Calculated properties

- tetragonal Co4Fe2SiZn [P4/nmm], superlattice, 2/2 stacking: LDA uniaxial magnetocrystalline anisotropy constant Ku (positive for easy axis) 0.078 MJ/m³, orbital magnetic moment of the most magnetic element 0.053 μB, Poisson's ratio (Voigt–Reuss–Hill average) 0.319, polycrystalline longitudinal elastic wave velocity vl 6.579 km s⁻¹, aggregate shear-wave velocity VS 3.392 km s⁻¹, Debye temperature (elastic) 516.7 K
- tetragonal FeNbV [P4/mmm], superlattice, 1/1 stacking: LDA uniaxial magnetocrystalline anisotropy constant Ku (positive for easy axis) -0.008 MJ/m³, orbital magnetic moment of the most magnetic element 0.010 μB, Poisson's ratio (Voigt–Reuss–Hill average) 0.389, polycrystalline longitudinal elastic wave velocity vl 5.999 km s⁻¹, aggregate shear-wave velocity VS 2.555 km s⁻¹, Debye temperature (elastic) 363.9 K